Computed values

Formula; Symmetry; Case; Functional; Result; experiment
RuZn4Cd2; I4/mmm; -; r2SCAN meta-GGA; "lattice constant a 5.489 Å; lattice constant c 7.828 Å; density 8.272 g/cm³; mean distance to the nearest neighbour 2.744 Å"; -
Ag3AlS4; Fmm2; -; r2SCAN meta-GGA; "lattice constant a 7.908 Å; lattice constant b 7.916 Å; lattice constant c 11.23 Å; density 4.526 g/cm³; mean distance to the nearest neighbour 2.339 Å"; -
Ti4O5; I4/m; under biaxial strain of +2% in the (001) plane; r2SCAN meta-GGA; "lattice constant a 6.728 Å; lattice constant c 4.105 Å; density 4.852 g/cm³; mean distance to the nearest neighbour 2.046 Å; shortest distance from Ti to its first shell of neighbours 2.028 Å; longest distance from Ti to its first shell of neighbours 2.162 Å"; unstrained TiO1.25 (I4/m): a = 6.594 Å (ordered tetragonal superstructure, long annealed at 700 and 400 C)
CoPt2; I4/mmm; -; DFT (PBEsol); "lattice constant a 2.692 Å; lattice constant c 11.29 Å; density 18.24 g/cm³; mean distance to the nearest neighbour 2.601 Å; shortest distance from Co to its first shell of neighbours 2.601 Å; longest distance from Co to its first shell of neighbours 2.692 Å"; -
Cu2HgAl2S5; P1; Cm site ordering, fraction of unlike pairs = 68%; DFT (PBEsol); "lattice constant a 3.765 Å; lattice constant b 5.409 Å; lattice constant c 10.04 Å; density 4.651 g/cm³; mean distance to the nearest neighbour 2.277 Å"; -
Al6AsP5; Cm; -1% uniaxial strain along [001]; r2SCAN meta-GGA; "lattice constant a 6.735 Å; lattice constant b 11.72 Å; lattice constant c 6.674 Å; density 2.612 g/cm³; mean distance to the nearest neighbour 2.368 Å; shortest distance from As to its first shell of neighbours 2.427 Å"; -
Zr4NiGaN2; P-6m2; under biaxial strain of +1.5% in the (0001) plane; r2SCAN meta-GGA; "lattice constant a 3.311 Å; lattice constant c 13.22 Å; density 6.896 g/cm³; mean distance to the nearest neighbour 2.417 Å; shortest distance from Ni to its first shell of neighbours 2.662 Å; longest distance from Ni to its first shell of neighbours 2.662 Å"; -
SiO2; P21/c; under biaxial strain of -1% in the (001) plane; DFT (PBEsol); "lattice constant a 13.82 Å; lattice constant b 4.982 Å; lattice constant c 17.44 Å; density 2.072 g/cm³; mean distance to the nearest neighbour 1.614 Å; shortest distance from Si to its first shell of neighbours 1.605 Å"; unstrained SiO2 (phase not stated): density 2.65 g/cm³ (crystalline)
Sn; R-3m; -; r2SCAN meta-GGA; "lattice constant a 3.371 Å; lattice constant c 24.85 Å; density 7.255 g/cm³; mean distance to the nearest neighbour 3.351 Å"; Sn (A5, I41/amd): density 7.3 g/cm³ (298 K)
Fe4CoGa5; P4/mmm; -; DFT (PBEsol); "lattice constant a 2.867 Å; lattice constant c 14.33 Å; density 8.893 g/cm³; mean distance to the nearest neighbour 2.481 Å"; -
TaNb2Co8Al; R3m; +1% uniaxial deformation along [0001]; DFT (PBEsol); "lattice constant a 4.653 Å; lattice constant c 23.09 Å; density 9.955 g/cm³; mean distance to the nearest neighbour 2.446 Å; shortest distance from Al to its first shell of neighbours 2.718 Å; longest distance from Al to its first shell of neighbours 2.854 Å"; -
ScCo2C; P6222; +2.4% uniaxial strain along [1-100]; r2SCAN meta-GGA; "lattice constant a 4.783 Å; lattice constant c 6.990 Å; density 6.391 g/cm³; mean distance to the nearest neighbour 2.048 Å; shortest distance from Sc to its first shell of neighbours 2.600 Å; longest distance from Sc to its first shell of neighbours 2.931 Å"; -